Compound  Case  Theory  Remark  Result
O_i point defect near the interface of a-Al₂O₃ on a-InGaZn₄O₇  depth 6.7 Å in amorphous InGaZn₄O₇ measured from interface 1, 2 O bonds in the +2 charge state, 1 Ga + 1 In + 2 Zn bonds in the -2 charge state  hybrid DFT (HSE06)  one site in one model; a metastable level; the glass itself may hold the carrier; this method missed its lab check  (+2/+1) charge transition level above the a-InGaZn₄O₇ VBM 0.91 eV; Ec − E(+2/+1), amorphous InGaZn₄O₇ 1.56 eV; (+2/+1) charge transition level above the a-Al₂O₃ VBM 0.58 eV; Ec − E(+2/+1), amorphous Al₂O₃ 4.86 eV; (+1/0) charge transition level above the a-InGaZn₄O₇ VBM 0.84 eV; Ec − E(+1/0), amorphous InGaZn₄O₇ 1.63 eV
interstitial O near the interface of amorphous HfO2 on amorphous InGaZn4O7  0.3 Å into the amorphous HfO2 from interface 2, bonded to 1 O at charge +2, bonded to 1 Hf + 1 In + 1 Zn at charge -2  hybrid DFT (HSE06)  one site in one model; includes a wider rearrangement of the stack; the defect moves or rebonds away from this site; not converged with the cell's size; its depth differs with its charge; this method missed its lab check  (+1/0) charge transition level above the a-InGaZn₄O₇ VBM 1.67 eV; Ec − E(+1/0), amorphous InGaZn₄O₇ 0.81 eV; (+1/0) charge transition level above the a-HfO₂ VBM 1.68 eV; Ec − E(+1/0), amorphous HfO₂ 3.88 eV